r2SCAN+rVV10 run on 27R-SiC(112̄3) surface (remark: may be polar) finished: surface energy = 3.5 J/m2 [experiment: SiC (phase not stated): mean surface energy 2.8 J/m² (ceramic)]
derived from r2SCAN, and from the RPA on the lowest face (on RPBE's orbitals, with r2SCAN's relaxation) run on Hf₂Au (I4/mmm) finished: ratio of shear modulus times atomic spacing to surface energy by the RPA = 9.5